Calculated properties

formula, system, method, remark, result
amorphous In-Ga-Zn oxide (In:Ga:Zn = 2:1:1), "In atom (neighbours O at 2.12, 2.15, 2.19, 2.21 and 2.38 Å; nearest metal In at 3.13 Å; 2.16 Å from the defect) at an O vacancy holding one H (charge 0; as H on metal; the missing O was bonded to 2 In and 1 Ga; nearest metals In at 1.7 Å, Ga at 2.0 Å, In at 2.2 Å, Zn at 3.8 Å and In at 3.9 Å)", LAK on r2SCAN geometries, not checked against measurements; a learned potential made the glass; it may ionize in a larger cell; the isotropic part lacks core polarization; this form is never the stable one in HSE06, isotropic ¹¹⁵In hyperfine coupling 1848 MHz; principal ¹¹⁵In hyperfine value (smallest in size) 1790 MHz; principal ¹¹⁵In hyperfine value (middle in size) 1791 MHz; principal ¹¹⁵In hyperfine value (largest in size) 1963 MHz
amorphous In-Ga oxide (In:Ga = 1:1), "In atom (neighbours O at 2.07, 2.15, 2.18, 2.20, 2.27 and 2.28 Å; nearest metal Ga at 3.20 Å; 6.24 Å from the defect) at an O vacancy holding one H (charge 0; as H on metal; the missing O was bonded to 3 In and 1 Ga; nearest metals Ga at 2.1 Å, In at 2.5 Å, In at 2.7 Å, In at 3.2 Å and In at 3.2 Å)", HSE06 on r2SCAN geometries, not checked against measurements; a learned potential made the glass; this method's Ga and In couplings were 30 to 70% too small in two measured radicals; the isotropic part lacks core polarization; this form is never the stable one in HSE06, isotropic ¹¹⁵In hyperfine coupling 96.0 MHz; principal ¹¹⁵In hyperfine value (smallest in size) 94.0 MHz; principal ¹¹⁵In hyperfine value (middle in size) 94.0 MHz; principal ¹¹⁵In hyperfine value (largest in size) 98.0 MHz
amorphous In-Ga-Zn oxide (In:Ga:Zn = 5:1:6), metal with the most spin at an O vacancy holding one H (charge 0; with one electron trapped on metals), LAK on r2SCAN geometries, not checked against measurements; a learned potential made the glass; the isotropic part lacks core polarization; such forms are almost never the stable ones; most sites may ionize in a larger cell; some sites aren't minima in HSE06; some sites have a separate and much higher structure than the next lower charge's, isotropic ¹¹⁵In hyperfine coupling (mean over 9 sites where that is In) 3953 MHz; isotropic ¹¹⁵In hyperfine coupling (lowest of 9 sites where that is In) 1885 MHz; isotropic ¹¹⁵In hyperfine coupling (highest of 9 sites where that is In) 7740 MHz; scatter (1σ) of the isotropic ¹¹⁵In hyperfine coupling (over 9 sites where that is In) 1871 MHz; isotropic ¹¹⁵In hyperfine coupling (mean over the 3 sites where it's bonded to 3 O) 3776 MHz; isotropic ¹¹⁵In hyperfine coupling (mean over the 4 sites where it's bonded to 4 O) 2765 MHz
"amorphous multicomponent oxide with In, Ga and Zn cations in a mole ratio of 3:1:1", "In atom (neighbours O at 2.05, 2.21 and 2.24 Å; H at 1.85 Å; nearest metal Ga at 3.03 Å; 1.69 Å from the defect) at an O vacancy with one H 2.2 Å away (charge 0; as H on metal; the missing O was bonded to 2 In and 1 Ga; the metals nearest to the vacant site are In at 1.7 Å, Ga at 1.9 Å, In at 2.9 Å, Zn at 3.2 Å and In at 3.4 Å)", HSE06 on r2SCAN geometries, not checked against measurements; a learned potential made the glass; it may ionize in a larger cell; this method's Ga and In couplings were 30 to 70% too small in two measured radicals; the isotropic part lacks core polarization; this form is never the stable one in HSE06, isotropic ¹¹⁵In hyperfine coupling 1295 MHz; principal ¹¹⁵In hyperfine value (smallest in size) 1235 MHz; principal ¹¹⁵In hyperfine value (middle in size) 1246 MHz; principal ¹¹⁵In hyperfine value (largest in size) 1405 MHz
"a-InGaZnO₄ (low density, 5.24 g/cc)", "In atom (neighbours O at 2.05, 2.09 and 2.14 Å; nearest metal Zn at 3.03 Å; 3.3 Å from the defect) with the most spin in its sphere at an O vacancy holding one H (charge 0; as H on metal; the missing O was bonded to 2 In and 2 Zn; nearest metals Zn at 1.8 Å, Zn at 2.0 Å, Ga at 3.3 Å, In at 3.3 Å and In at 3.4 Å)", HSE06 on r2SCAN geometries, not checked against measurements; a learned potential made the glass; it may ionize in a larger cell; this method's Ga and In couplings were 30 to 70% too small in two measured radicals; the isotropic part lacks core polarization; this form is never the stable one in HSE06, isotropic ¹¹⁵In hyperfine coupling 5640 MHz; principal ¹¹⁵In hyperfine value (smallest in size) 5560 MHz; principal ¹¹⁵In hyperfine value (middle in size) 5566 MHz; principal ¹¹⁵In hyperfine value (largest in size) 5793 MHz